DFT results

Within r2SCAN+rVV10, AgGaSn2Bi4 (P21/m) is found to have a formation energy of 0.05 eV atom⁻¹.
Within DFT-r2SCAN, FeN6Ta3 (Ia-3) is found to have a formation energy of -0.96 eV atom⁻¹.
Within r2SCAN+rVV10, GaNiTe2 (P3m1) is found to have a formation energy of -0.29 eV atom⁻¹.
AsLiSe4Zn (I-4) was studied in HSEsol, where its formation energy equals -0.54 eV atom⁻¹.
Within r2SCAN+rVV10, As2MgSn2 (I41/amd) is found to have a formation energy of -0.26 eV atom⁻¹.
Within DFT-r2SCAN, In3O4 (P21/c) is found to have a formation energy of -1.71 eV atom⁻¹.
Within r2SCAN+U+rVV10, CoF6Sb (P21) is found to have a formation energy of -2.40 eV atom⁻¹.
ClCoO3Sr2 (Cmme) was studied in r2SCAN+U+rVV10, where its formation energy equals -2.43 eV atom⁻¹.
Within DFT-r2SCAN, CoGaZn (Pmmm) is found to have a formation energy of -0.14 eV atom⁻¹.
Y3B (Cmcm) was studied in DFT-r2SCAN, where its formation energy equals -0.22 eV atom⁻¹.
Ge2Sc5 (C2/c) was studied in DFT-r2SCAN, where its formation energy equals -0.64 eV atom⁻¹.
Within r2SCAN+rVV10, O2SeZn3 (Cmc21) is found to have a formation energy of -1.32 eV atom⁻¹.
Within r2SCAN+U, Bi2Fe2O7 (P1) is found to have a formation energy of -1.32 eV atom⁻¹.
Within DFT-r2SCAN, AlBeIr (I4mm) is found to have a formation energy of -0.70 eV atom⁻¹.
Within DFT-r2SCAN, LaCuO3 (R-3c) is found to have a formation energy of -2.27 eV atom⁻¹.
Within DFT-r2SCAN, InO4RhSr (Pnma) is found to have a formation energy of -1.89 eV atom⁻¹.